Calculated properties

Crystal, Space group, Theory, Result, experiment
C6H18I4N2Pb, "P21/c, #14", r2SCAN+rVV10 shifted to the HSE06 gap, refractive index n at 589 nm for polarisation normal to (100) 2.06; index of refraction along b at a wavelength of 589 nm 2.13; nc(589 nm) 2.15, -
tetragonal PrVO4, "I41/amd, #141", r2SCAN shifted to the HSE06 gap, refractive index at 589 nm (E ⊥ c) 1.99; nc(589 nm) 2.16, -
K2AgFeF6, "R-3, #148", r2SCAN+U shifted to the HSE06 gap, refractive index at 589 nm (E ⊥ c) 1.58; nc(589 nm) 1.57, -
CsYMgS3, "Cmcm, #63", r2SCAN+rVV10 shifted to the HSE06 gap, index of refraction along a at a wavelength of 589 nm 2.18; index of refraction along b at a wavelength of 589 nm 2.09; nc(589 nm) 2.15, -
Li3Er2BiS6, "C2/m, #12", r2SCAN shifted to the HSE06 gap, "RI (λ = 589 nm, ⊥ ab plane) 2.58; index of refraction along a at a wavelength of 589 nm 2.72; index of refraction along b at a wavelength of 589 nm 2.72", -
Ba3Bi2O6, P-1, r2SCAN shifted to the HSE06 gap, "index of refraction at 589 nm almost perpendicular to the ab-plane 2.04; refractive index for 589 nm light polarised at an angle of 47° to the a-axis 2.09; n (λ = 589 nm, E at 28° to b) 2.11", -
C26H34N2O4, "P-1, #2", r2SCAN+rVV10 shifted to the HSE06 gap, "refractive index at 56° from [001] at a wavelength of 589 nm 1.60; refractive index for 589 nm light polarised at an angle of 19° to the a-axis 2.00; n (λ = 589 nm, E at 32° to b) 2.28", -
Bi4V2O11, "Cm, #8", r2SCAN shifted to the HSE06 gap+SOC, index of refraction along b at a wavelength of 589 nm 2.37; refractive index at 27° from [001] at a wavelength of 589 nm 2.38; refractive index for 589 nm light polarised at an angle of 39° to the a-axis 2.39, "Bi2VO5.5 (alloy): refractive index 2.4 (film, at 532 nm)"
La3InTe6, Cmc21, r2SCAN+rVV10 shifted to the HSE06 gap, index of refraction along a at a wavelength of 589 nm 3.60; index of refraction along b at a wavelength of 589 nm 3.36; nc(589 nm) 3.60, -
C11H10Cl4N2Pd, P-1, r2SCAN+rVV10 shifted to the HSE06 gap, "refractive index at 46° from [001] at a wavelength of 589 nm 1.61; n (λ = 589 nm, E at 24° to b) 2.03; refractive index for 589 nm light polarised at an angle of 41° to the a-axis 2.15", -
KCeTe4, "P4/nbm, #125", r2SCAN+rVV10 shifted to the HSE06 gap, refractive index at 589 nm (E ⊥ c) 3.37; nc(589 nm) 2.52, -
CuNiAlF6, "P-31c, #163", r2SCAN+U shifted to the HSE06 gap, refractive index at 589 nm (E ⊥ c) 1.59; nc(589 nm) 1.58, -
AgTaO3, "R-3, #148", r2SCAN shifted to the HSE06 gap, refractive index at 589 nm (E ⊥ c) 2.17; nc(589 nm) 2.13, -
Na2Cr2SnSe6, "C2/m, #12", r2SCAN shifted to the HSE06 gap, "RI (λ = 589 nm, ⊥ ab plane) 2.88; index of refraction along b at a wavelength of 589 nm 4.02; index of refraction along a at a wavelength of 589 nm 4.02", -
CsNiP3O9, "R3, #146", r2SCAN+U shifted to the HSE06 gap, refractive index at 589 nm (E ⊥ c) 1.56; nc(589 nm) 1.54, -
RbLiSeF6, P312, r2SCAN shifted to the HSE06 gap, refractive index at 589 nm (E ⊥ c) 1.59; nc(589 nm) 1.58, -
double perovskite Ca3WO6, -, r2SCAN shifted to the HSE06 gap, "refractive index at 5° from [001] at a wavelength of 589 nm 2.05; index of refraction along b at a wavelength of 589 nm 2.08; refractive index (589 nm, nearly ⊥ bc plane) 2.08", -
RbTlF4, Pbcm, r2SCAN shifted to the HSE06 gap, index of refraction along a at a wavelength of 589 nm 1.59; index of refraction along b at a wavelength of 589 nm 1.54; nc(589 nm) 1.54, -
Na3Tl3PdO8, "R-3m, #166", r2SCAN shifted to the HSE06 gap, refractive index at 589 nm (E ⊥ c) 2.45; nc(589 nm) 2.16, -
KMgCoH6, P312, r2SCAN shifted to the HSE06 gap, refractive index at 589 nm (E ⊥ c) 1.78; nc(589 nm) 1.72, -
C10H10CaO8S2, "P-1, #2", r2SCAN+rVV10 shifted to the HSE06 gap, "refractive index for 589 nm light polarised at an angle of 9° to the a-axis 1.59; refractive index at 38° from [001] at a wavelength of 589 nm 1.85; n (λ = 589 nm, E at 20° to b) 1.94", -
Li3NdBi2S6, "C2/m, #12", r2SCAN shifted to the HSE06 gap, "RI (λ = 589 nm, ⊥ ab plane) 2.95; index of refraction along a at a wavelength of 589 nm 3.11; index of refraction along b at a wavelength of 589 nm 3.13", -
SrCaZnSbAs, Cmc21, r2SCAN+rVV10 shifted to the HSE06 gap, index of refraction along a at a wavelength of 589 nm 3.75; index of refraction along b at a wavelength of 589 nm 3.76; nc(589 nm) 3.84, -
Tl2CuCl2F2, "Cmce, #64", r2SCAN+rVV10 shifted to the HSE06 gap, index of refraction along a at a wavelength of 589 nm 2.28; index of refraction along b at a wavelength of 589 nm 2.03; nc(589 nm) 2.03, -